Calculated properties

Q: What does LAK on r²SCAN geometries give for an O atom (bonded to 4 Zn; 3.52 Å from the defect) at an O vacancy holding one H (charge -1; as H on metal; the missing O was bonded to 4 Zn; nearest metals Zn at 1.6 Å, Zn at 1.8 Å, Zn at 1.8 Å, Zn at 2.5 Å and Zn at 3.4 Å) in amorphous Ga-Zn-O with Ga:Zn = 1:5 (remark: such values missed their lab check; a learned potential made the glass; metals trap two of the electrons, and in HSE06 such forms are almost never as stable as charge +1)?
A: The quadrupole coupling C_Q of ¹⁷O is 2.35 MHz.

Q: What does r²SCAN give for an O atom (bonded to 1 In and 2 Ga; 2.80 Å from the defect) at an O vacancy (charge 0; the missing O was bonded to 3 Ga; nearest metals Ga at 1.6 Å, Ga at 2.0 Å, Ga at 2.1 Å, In at 3.3 Å and Ga at 3.4 Å) in amorphous In-Ga oxide (In:Ga = 1:2) (remark: such values missed their lab check; a learned potential made the glass; includes a lasting rearrangement of the glass)?
A: The quadrupole coupling C_Q of ¹⁷O is 4.68 MHz and the field-gradient asymmetry η is 0.89.

Task: estimate the LAK on r²SCAN geometries result for an O atom (bonded to 1 Ga and 2 Zn; 3.68 Å from the defect) at interstitial H (charge +1; as a hydroxyl; nearest metals Zn at 2.4 Å, Ga at 2.4 Å, Zn at 2.4 Å, Ga at 2.6 Å and Zn at 3.0 Å) in amorphous Ga-Zn-O with Ga:Zn = 1:1 (remark: such values missed their lab check; a learned potential made the glass).
Answer: quadrupole coupling C_Q of ¹⁷O 4.81 MHz

Q: What does HSE06 on r²SCAN geometries give for an O atom (bonded to 1 In and 2 Ga; 3.82 Å from the defect) at interstitial H (charge -1; as a hydroxyl; nearest metals Ga at 2.5 Å, Ga at 2.5 Å, Ga at 2.6 Å, Ga at 2.6 Å and Ga at 2.9 Å) in amorphous In-Ga-O with In:Ga = 1:5 (remark: such values missed their lab check; a learned potential made the glass; metals trap two of the electrons, and in HSE06 such forms are almost never as stable as charge +1; includes a lasting rearrangement of the glass)?
A: The quadrupole coupling C_Q of ¹⁷O is 6.18 MHz.